amorphous InGaZnO_x (In/Ga/Zn molar ratio 4/1/1), O atom (neighbours In at 2.04 Å (which has 4 O), In at 2.07 Å (5 O), In at 2.15 Å (5 O); 2.82 Å from the defect) at interstitial H (charge -1; as H on metal; nearest metals Zn at 1.7 Å, In at 1.8 Å, Ga at 2.8 Å, In at 3.3 Å and In at 3.4 Å) by HSE06 ΔSCF on r2SCAN geometries (remark: not checked against measurements; a learned potential made the glass; usually not the lowest form at this charge; without the cell's charged background, about 0.2 eV higher per unit of positive charge) => ΔEB(O 1s) with respect to the pristine-film O average -0.09 eV
monoclinic hafnium(IV) oxide, Al–Lu defect pair (Al_{Hf}–Lu_{Hf}), charge -2, atom: O with 1 Al at 1.86 Å, 1 Hf at 2.07 Å and 1 Lu at 2.21 Å, 1.9 Å from the defect by PBEsol ΔSCF on r2SCAN geometries (remark: such values missed their lab check) => O 1s core-level shift relative to the same site in the perfect crystal -0.91 eV, O 1s BE shift referenced to the mean over O sites in the pristine host -1.14 eV